Calculated properties

r²SCAN predicts that the interfacial carbon interstitial in coincidence-matched Al3Sc(111)/TiN(111) with the TiN slab terminated by N (area per solute 0.87 nm², supercell with 1:4 surface cells, rotation angle 0°, in-plane strains in TiN of -3.4% and -3.4%) (remark: not checked against measurements; an idealized interface, with no sites tried inside the TiN; the conductor would break within itself first) has a surface segregation energy of an interstitial solute from bulk Al3Sc onto the Al3Sc fracture surface (< 0 when bound) of -0.67 eV.